First-principles data

## (001)-oriented polar orthorhombic Hf0.5Zr0.5O2 (space group Pca2_1) between short-circuited (111)-oriented rhodium electrodes, 8 cation planes thick, ordered alloy, fcc Rh strained to fit the film, abrupt single-domain model, polarization counted from cubic fluorite
LDA on r2SCAN+rVV10 geometries results
remark: the same calculation in HSE06 missed its lab check; the electrode is strained by up to 5.4%
electron barrier (interface that the polarization points away from): 2.00 eV
electron barrier (interface that the polarization points toward): 2.23 eV
hole barrier (interface that the polarization points away from): 2.00 eV
hole barrier (interface that the polarization points toward): 1.77 eV

## a shorted capacitor of polar (Pca21) ZrO2 (111) between V-ended VN(111) electrodes, 6 cation planes thick, rock-salt VN strained to fit the film, abrupt single-domain model, polarization counted from cubic fluorite
RPBE on r2SCAN+rVV10 geometries results
remark: the same calculation in HSE06 missed its lab check; the electrode is strained by up to 6.5%; an electrode reconstructed; the film became distorted at an interface
electron barrier (interface that the polarization points away from): 0.62 eV
electron barrier (interface that the polarization points toward): 0.91 eV
hole barrier (interface that the polarization points away from): 3.29 eV
hole barrier (interface that the polarization points toward): 3.00 eV

## shorted PbZr0.5Ti0.5O3-based FeCAP (P4mm phase, (001) orientation) with Ag(001) electrodes, 17 cation planes thick, ending in PbO, ordered alloy, fcc Ag strained to fit the film, single domain
TASK on r2SCAN+rVV10 geometries results
remark: the same calculation in HSE06 missed its lab check; an interface reacted
electron barrier (interface that the polarization points away from): 1.67 eV
electron barrier (interface that the polarization points toward): 1.30 eV
hole barrier (interface that the polarization points away from): 1.73 eV
hole barrier (interface that the polarization points toward): 2.10 eV

## MFM capacitor at V = 0 (film: Pca21 Hf0.5Zr0.5O2 (001), both electrodes: TiN (111) with Ti termination), 8 cation planes thick, ordered alloy, at -2% biaxial strain, rock-salt TiN strained to fit the film, abrupt single-domain model, polarization counted from cubic fluorite
PBEsol on r2SCAN+rVV10 geometries results
remark: the same calculation in HSE06 missed its lab check
electron barrier (interface that the polarization points away from): 0.88 eV
electron barrier (interface that the polarization points toward): 0.51 eV
hole barrier (interface that the polarization points away from): 3.17 eV
hole barrier (interface that the polarization points toward): 3.54 eV

## a shorted capacitor of tetragonal (P4mm) PbZr0.5Ti0.5O3 (001) between Pt(001) electrodes, 17 cation planes thick, ending in PbO, ordered alloy, fcc Pt strained to fit the film, abrupt single-domain model
LDA on r2SCAN+rVV10 geometries results
remark: the same calculation in HSE06 missed its lab check
electron barrier (interface that the polarization points away from): 1.61 eV
electron barrier (interface that the polarization points toward): 1.15 eV
hole barrier (interface that the polarization points away from): 0.73 eV
hole barrier (interface that the polarization points toward): 1.19 eV

## a shorted capacitor of wurtzite ZnO (0001) between Pd(111) electrodes, 8 cation planes thick, fcc Pd strained to fit the film, abrupt single-domain model
self-consistent HSE06 on r2SCAN+rVV10 geometries results
remark: the same calculation in HSE06 missed its lab check; sensitive to spin; a band edge is near the Fermi level in r2SCAN+rVV10, so carriers may spill into the film; a hybrid is unreliable in the metal
electron barrier (interface that the polarization points away from): 0.75 eV
electron barrier (interface that the polarization points toward): 0.99 eV
hole barrier (interface that the polarization points away from): 1.80 eV
hole barrier (interface that the polarization points toward): 1.56 eV

## MFM capacitor at V = 0 (film: Pca21 Hf0.5Zr0.5O2 (001), both electrodes: MoN (0001) with N termination), 8 cation planes thick, ordered alloy, NiAs-type MoN strained to fit the film, abrupt single-domain model, polarization counted from cubic fluorite
self-consistent HSE06 on r2SCAN+rVV10 geometries results
remark: the same calculation in HSE06 missed its lab check; the electrode is strained by up to 8.1%; an electrode reconstructed; a hybrid is unreliable in the metal
electron barrier (interface that the polarization points away from): 3.10 eV
electron barrier (interface that the polarization points toward): 3.51 eV
hole barrier (interface that the polarization points away from): 2.69 eV
hole barrier (interface that the polarization points toward): 2.28 eV

## a shorted capacitor of tetragonal (P4mm) PbTiO3 (001) between Pt(001) electrodes, 17 cation planes thick, ending in TiO2, fcc Pt strained to fit the film, abrupt single-domain model, with Sn in place of all the outermost cations at its top interface, polarized toward the top interface
HSE06 band edges on the r2SCAN+rVV10 line-up results
remark: this method missed its lab check; carriers spilled into the film in r2SCAN+rVV10, so barriers and fields reflect a pinned band edge, not the interface
electron barrier (interface that the polarization points away from): 1.72 eV
electron barrier (interface that the polarization points toward): 2.97 eV
hole barrier (interface that the polarization points away from): 1.27 eV
hole barrier (interface that the polarization points toward): 0.01 eV

## (0001)-oriented wurtzite Al0.67Sc0.33N between shorted (111)-oriented platinum electrodes, 8 cation planes thick, ordered alloy with zigzag chains of the rarer cation, fcc Pt strained to fit the film, abrupt single-domain model, with Si in place of all the outermost cations at its top interface, polarized away from the top interface
HSE06 band edges on the r2SCAN+rVV10 line-up results
remark: this method missed its lab check
electron barrier (interface that the polarization points away from): 2.08 eV
electron barrier (interface that the polarization points toward): 2.45 eV
hole barrier (interface that the polarization points away from): 2.02 eV
hole barrier (interface that the polarization points toward): 1.64 eV

## a shorted capacitor of polar (Pca21) ZrO2 (001) between Ag(111) electrodes, 8 cation planes thick, fcc Ag strained to fit the film, abrupt single-domain model, polarization counted from cubic fluorite
r2SCAN+rVV10 results
remark: the same calculation in HSE06 missed its lab check; the electrode is strained by up to 5.3%
electron barrier (interface that the polarization points away from): 1.99 eV
electron barrier (interface that the polarization points toward): 1.91 eV
hole barrier (interface that the polarization points away from): 2.48 eV
hole barrier (interface that the polarization points toward): 2.57 eV

## a shorted capacitor of polar (Pca21) HfO2 (001) between Nb(110) electrodes, 8 cation planes thick, bcc Nb strained to fit the film, abrupt single-domain model, polarization counted from cubic fluorite
LDA on r2SCAN+rVV10 geometries results
remark: the same calculation in HSE06 missed its lab check
electron barrier (interface that the polarization points away from): 1.21 eV
electron barrier (interface that the polarization points toward): 1.45 eV
hole barrier (interface that the polarization points away from): 3.12 eV
hole barrier (interface that the polarization points toward): 2.88 eV

## (0001)-oriented wurtzite AlN between shorted (110)-oriented tungsten electrodes, 12 cation planes thick, bcc W strained to fit the film, abrupt single-domain model
TASK on r2SCAN+rVV10 geometries results
remark: the same calculation in HSE06 missed its lab check
electron barrier (interface that the polarization points away from): 2.85 eV
electron barrier (interface that the polarization points toward): 3.75 eV
hole barrier (interface that the polarization points away from): 3.18 eV
hole barrier (interface that the polarization points toward): 2.27 eV

## (001)-oriented polar orthorhombic Hf0.5Zr0.5O2 (space group Pca2_1) between short-circuited (110)-oriented tungsten electrodes, 6 cation planes thick, ordered alloy, bcc W strained to fit the film, abrupt single-domain model, polarization counted from cubic fluorite
TASK on r2SCAN+rVV10 geometries results
remark: the same calculation in HSE06 missed its lab check; the film is so thin that its interfaces distort its middle
electron barrier (interface that the polarization points away from): 1.91 eV
electron barrier (interface that the polarization points toward): 2.20 eV
hole barrier (interface that the polarization points away from): 3.47 eV
hole barrier (interface that the polarization points toward): 3.18 eV

## short-circuited metal-insulator-metal stack of hexagonal wurtzite AlN(0001) with SrO-terminated SrMoO3(001) on both sides, 8 cation planes thick, cubic perovskite SrMoO3 strained to fit the film, single domain
spin-polarized r2SCAN+rVV10 on geometries relaxed without spin results
remark: the same calculation in HSE06 missed its lab check; an electrode reconstructed; an interface reacted; sensitive to spin
electron barrier (interface that the polarization points away from): 4.05 eV
electron barrier (interface that the polarization points toward): -0.02 eV
hole barrier (interface that the polarization points away from): 0.76 eV
hole barrier (interface that the polarization points toward): 4.82 eV

## a shorted capacitor of tetragonal (P4mm) PbTiO3 (001) between Cr(001) electrodes, 17 cation planes thick, ending in TiO2, bcc Cr strained to fit the film, abrupt single-domain model
PBEsol with a finer k-mesh on r2SCAN+rVV10 geometries results
remark: the same calculation in HSE06 missed its lab check; carriers spilled into the film in r2SCAN+rVV10, so barriers and fields reflect a pinned band edge, not the interface
electron barrier (interface that the polarization points away from): 0.25 eV
electron barrier (interface that the polarization points toward): -0.26 eV
hole barrier (interface that the polarization points away from): 1.40 eV
hole barrier (interface that the polarization points toward): 1.91 eV

## shorted PbZr0.5Ti0.5O3-based FeCAP (P4mm phase, (001) orientation) with Al(001) electrodes, 17 cation planes thick, ending in (Zr,Ti)O2, ordered alloy, fcc Al strained to fit the film, abrupt single-domain model
LDA on r2SCAN+rVV10 geometries results
remark: the same calculation in HSE06 missed its lab check; carriers spilled into the film in r2SCAN+rVV10, so barriers and fields reflect a pinned band edge, not the interface
electron barrier (interface that the polarization points away from): -0.21 eV
electron barrier (interface that the polarization points toward): 0.41 eV
hole barrier (interface that the polarization points away from): 2.54 eV
hole barrier (interface that the polarization points toward): 1.92 eV

## BaTiO3(001) thin-film capacitor (polar tetragonal P4mm phase) with TiN(001) electrodes at zero bias (short circuit), 16 cation planes thick, ending in TiO2 below and BaO above, rock-salt TiN strained to fit the film, abrupt single-domain model, polarized away from the top interface
LDA on r2SCAN+rVV10 geometries results
remark: the same calculation in HSE06 missed its lab check; the electrode is strained by up to 6.1%; carriers spilled into the film in r2SCAN+rVV10, so barriers and fields reflect a pinned band edge, not the interface; rough, as the potential in the film isn't linear
electron barrier (interface that the polarization points away from): -0.53 eV
electron barrier (interface that the polarization points toward): -0.09 eV
hole barrier (interface that the polarization points away from): 2.31 eV
hole barrier (interface that the polarization points toward): 1.87 eV

## a shorted capacitor of wurtzite AlN (0001) between Al(111) electrodes, 6 cation planes thick, fcc Al strained to fit the film, abrupt single-domain model
RPBE on r2SCAN+rVV10 geometries results
remark: the same calculation in HSE06 missed its lab check; the film is so thin that its interfaces distort its middle; an electrode reconstructed
electron barrier (interface that the polarization points away from): 1.92 eV
electron barrier (interface that the polarization points toward): 2.01 eV
hole barrier (interface that the polarization points away from): 2.42 eV
hole barrier (interface that the polarization points toward): 2.33 eV

## a shorted capacitor of polar (Pca21) Hf0.5Zr0.5O2 (001) between O-ended RuO2(100) electrodes, 8 cation planes thick, ordered alloy, rutile RuO2 strained to fit the film, abrupt single-domain model, polarization counted from cubic fluorite
spin-polarized r2SCAN+rVV10 on geometries relaxed without spin results
remark: the same calculation in HSE06 missed its lab check; sensitive to spin; the film became distorted at an interface
electron barrier (interface that the polarization points away from): 3.71 eV
electron barrier (interface that the polarization points toward): 1.98 eV
hole barrier (interface that the polarization points away from): 0.88 eV
hole barrier (interface that the polarization points toward): 2.60 eV

## short-circuited metal-insulator-metal stack of hexagonal wurtzite AlN(0001) with SrO-terminated SrVO3(001) on both sides, 8 cation planes thick, cubic perovskite SrVO3 strained to fit the film, single domain
HSE06 band edges on the r2SCAN+rVV10 line-up results
remark: this method missed its lab check; an electrode reconstructed; an interface reacted; sensitive to spin; a band edge is near the Fermi level in r2SCAN+rVV10, so carriers may spill into the film
electron barrier (interface that the polarization points away from): 4.69 eV
electron barrier (interface that the polarization points toward): 0.27 eV
hole barrier (interface that the polarization points away from): 0.82 eV
hole barrier (interface that the polarization points toward): 5.24 eV

## (001)-oriented ferroelectric PbTiO3 film (P4mm) sandwiched between short-circuited ruthenium-terminated RuAl(001) electrodes, 17 cation planes thick, ending in TiO2, CsCl-type RuAl strained to fit the film, abrupt single-domain model
HSE06 band edges on the r2SCAN+rVV10 line-up results
remark: this method missed its lab check; the electrode is strained by up to 8.0%; carriers spilled into the film in r2SCAN+rVV10, so barriers and fields reflect a pinned band edge, not the interface
electron barrier (interface that the polarization points away from): 1.13 eV
electron barrier (interface that the polarization points toward): 0.17 eV
hole barrier (interface that the polarization points away from): 1.78 eV
hole barrier (interface that the polarization points toward): 2.73 eV

## (0001)-oriented wurtzite GaN between shorted (111)-oriented nickel electrodes, 8 cation planes thick, fcc Ni strained to fit the film, abrupt single-domain model
LDA on r2SCAN+rVV10 geometries results
remark: the same calculation in HSE06 missed its lab check; in GaN, electron barriers came out too high and hole barriers too low
electron barrier (interface that the polarization points away from): 0.69 eV
electron barrier (interface that the polarization points toward): 1.14 eV
hole barrier (interface that the polarization points away from): 1.25 eV
hole barrier (interface that the polarization points toward): 0.80 eV

## tetragonal PbZr0.5Ti0.5O3(001) film (space group P4mm) between two short-circuited SrO-terminated SrIrO3(001) electrodes, 17 cation planes thick, ending in (Zr,Ti)O2, ordered alloy, cubic perovskite SrIrO3 strained to fit the film, abrupt single-domain model
PBEsol with a finer k-mesh on r2SCAN+rVV10 geometries results
remark: the same calculation in HSE06 missed its lab check; sensitive to spin; a band edge is near the Fermi level in r2SCAN+rVV10, so carriers may spill into the film
electron barrier (interface that the polarization points away from): 1.89 eV
electron barrier (interface that the polarization points toward): -0.04 eV
hole barrier (interface that the polarization points away from): 0.54 eV
hole barrier (interface that the polarization points toward): 2.47 eV

## a shorted capacitor of wurtzite ZnO (0001) between Pt(111) electrodes, 8 cation planes thick, fcc Pt strained to fit the film, abrupt single-domain model
RPBE on r2SCAN+rVV10 geometries results
remark: the same calculation in HSE06 missed its lab check; carriers spilled into the film in r2SCAN+rVV10, so barriers and fields reflect a pinned band edge, not the interface
electron barrier (interface that the polarization points away from): -0.26 eV
electron barrier (interface that the polarization points toward): 0.34 eV
hole barrier (interface that the polarization points away from): 1.17 eV
hole barrier (interface that the polarization points toward): 0.57 eV